PbZnS2 (lead zinc sulfide) [R3m], lattice fixed to that of PbCdS2 by DFT (PBE) => mean nearest-neighbour distance 2.583 angstrom, average of the 4 shortest interatomic distances from the Zn site 2.513 angstrom
tetragonal WSi2 [I4/mmm] by LAK => DOS near EF (about ±0.2 eV) 0.064 states/eV per atom